Simulation summary

When titanium zinc gallium germanide (Ti3ZnGa3Ge2) (#189) is calculated with r2SCAN meta-GGA, the formation energy from the elements is -0.28 eV atom⁻¹.